DFT results

| Formula | Symmetry | Theory | Formation energy [eV per atom] |
|---|---|---|---|
| orthorhombic Bi₂SiO₅ | Cmc2₁ | r2SCAN meta-GGA | -1.98 |
| Na₂HgGeSe₄ | I4̄ | r2SCAN meta-GGA | -0.72 |
| HfZr₄N₅ | I4/m | r2SCAN meta-GGA | -1.93 |
| ZrNiPb | F-43m | r2SCAN meta-GGA | -0.50 |
| Ti2Co3Pt3 | Pmmm | r2SCAN meta-GGA | -0.63 |
| BaSiN2 | Cmce | r2SCAN meta-GGA | -1.37 |
| MnRhGe | Ima2 | r2SCAN meta-GGA | -0.54 |
| YAu | Cmcm | r2SCAN meta-GGA | -0.96 |
| HfSbTe | Immm | r2SCAN meta-GGA | -0.73 |
| K₂Mg₃S₄ | P2/c | r2SCAN+rVV10 | -1.58 |
| Bi2O2S | Pnnm | r2SCAN meta-GGA | -1.04 |
| Ni₅O₆ | C2/m | HSE06 hybrid DFT | -1.27 |
| Mn₃Al₂Ge | Cmmm | r2SCAN meta-GGA | -0.25 |
| ThMoSi2 | Cmcm | r2SCAN meta-GGA | -0.53 |
| Sr₃La(CN₂)₂F₅ | Cm | HSE06 hybrid DFT | -2.44 |
| Rb2LiVS4 | Fddd | r2SCAN+rVV10 | -1.38 |